DFT results

| crystal | symmetry | method | result |
|---|---|---|---|
| potassium copper manganese chloride (K3Cu2MnCl9) | P-3m1, No. 164 | r2SCAN+U | formation energy -1.5 eV/atom |
| intermetallic V6FeIn | Pm-3, No. 200 | r2SCAN + SOC | orbital moments (spins along a, V) -0.010 μB; orbital moments (spins along a, Fe) 0.037 μB |
| calcium palladium boride (Ca3Pd7B2) | R-3m, No. 166 | r2SCAN meta-GGA | width of hyperbolic range 0.00 eV; mean interband ε2 from 800 to 2500 nm 41 |
| Mg5PdPb | P4/mmm | r2SCAN meta-GGA | plasma frequency 4.96 eV; rms Fermi velocity 9.02 ×10⁵ m/s; resistivity times mean free path 18.9 ×10⁻¹⁶ Ω m²; lowest plasma frequency 4.65 eV; highest plasma frequency 5.11 eV; resistivity times mean free path along best axis 17.7 ×10⁻¹⁶ Ω m² |
| ZnCdAsBr | R3m, No. 160 | r2SCAN+rVV10 | colour CIELAB (L*) 58; colour CIELAB (a*) 1; colour CIELAB (b*) -1; colour CIELAB (C*) 1 |
| calcium zinc fluoride (Ca2ZnF6) | P2_1/c, No. 14 | r2SCAN meta-GGA | energy above hull 76 meV/atom; cohesive energy 4.83 eV/atom; density 3.48 g/cm³ |
| C16H8S4Se4 | P-1, No. 2 | r2SCAN+rVV10 | formation energy 0.2 eV/atom |
| intermetallic TiIr2Al3 | Pmc2_1, No. 26 | r2SCAN meta-GGA | mean Bader charge (Ti) 1.50 e; mean Bader charge (Ir) -3.65 e; mean Bader charge (Al) 1.94 e |
| SrSn3Te4 | Cmmm | r2SCAN+rVV10 shifted to the HSE06 gap | refractive index at 589 nm (along a) 4.99; refractive index at 589 nm (along b) 4.25; refractive index at 589 nm (along c) 5.22 |
| GdYCF2 | P3m1 | r2SCAN meta-GGA | electrons per atom (filled shells, Gd 5d) 1.6; band centre from the valence band top (filled shells, Gd 5d) -2.78 eV; electrons per atom (filled shells, Gd 4f) 7.1; band centre from the valence band top (filled shells, Gd 4f) -3.92 eV; electrons per atom (filled shells, Y 4d) 1.5; band centre from the valence band top (filled shells, Y 4d) -2.94 eV |
| SnFr2TeSe2 | C2/m, No. 12 | r2SCAN+rVV10 | formation energy -1.0 eV/atom |
| calcium rhodium iridium germanide (CaRhIrGe2) | I-4m2, No. 119 | r2SCAN meta-GGA | formation energy -0.8 eV/atom |
| lanthanum mercury oxide (La2HgO4) | C2/m, No. 12 | r2SCAN meta-GGA | energy above hull 0.0 meV/atom; cohesive energy 5.63 eV/atom; density 7.27 g/cm³; formation energy with spin-orbit coupling -2.829 eV/atom |
| As2Se2Cl | P-1, No. 2 | r2SCAN+rVV10 | formation energy -0.3 eV/atom |
| lanthanum cobalt phosphide (LaCo3P2) | Pmmn, No. 59 | r2SCAN meta-GGA | mean Bader charge (La) 1.45 e; mean Bader charge (Co) 0.06 e; mean Bader charge (P) -0.82 e |
| Ca3Sn2N2 | I4/mmm | r2SCAN meta-GGA | electrons per atom (filled shells, Sn 5s) 1.5; band centre from the Fermi level (filled shells, Sn 5s) -7.14 eV; electrons per atom (filled shells, Sn 5p) 2.8; band centre from the Fermi level (filled shells, Sn 5p) -2.62 eV; electrons per atom (filled shells, N 2p) 4.6; band centre from the Fermi level (filled shells, N 2p) -2.41 eV |